Simulation summary

crystal, symmetry, case, functional, remark, computed minimum direct band gap [eV], experiment
scandium gallium oxide ScGaO3, R3c, -, r²SCANh, -, 5.580, -
tungsten molybdenum oxide WMoO6, -, "sheet, ε_biax = +0.75% in plane", DFT-LDA, -, 1.920, -
α-cesium lead bromide, -, -2% biaxial strain parallel to (111), SCAN, -, 1.797, -
AlB7P8, Imm2, -, vdW-DF-C09, -, 0.750, -
Al2AsSb, R3m, +2.4% biaxial strain parallel to (10-10), PBEsol+D3, doubtful: the gap is so narrow that the bands may be crossed or inverted, 0.141, -
ruthenium monosilicide, P213, at the lattice parameters of CoSi, DFT (PBEsol), -, 0.275, -
scandium indium aluminum nitride ScInAlN3, P3m1, "uniaxial ε_[1-100] = -4.5%, ε⊥ = 0", DFT-LDA, -, 1.842, -
ScInH2F2, R3m, at the lattice parameters of ScAuH2F2, rev-vdW-DF2, -, 0.961, -
carbon, Fd-3m, [110] axis strained uniaxially by -1.5%, PBE0@PBE, -, 7.327, "unstrained C (diamond, Fd-3m): smallest direct gap 7.4 eV (298 K)"
NaLiClBr, R3m, "uniaxial ε_[0001] = -2.25%, ε⊥ = 0", HSE06@PBE, -, 5.736, -
GeSi2O6, C2, -1% biaxial strain parallel to (001), HSE06@PBE, -, 6.884, -
strontium hafnium tin oxide Sr2HfSnO6, Fm-3m, -, GW (G₀W₀@PBE), -, 5.317, -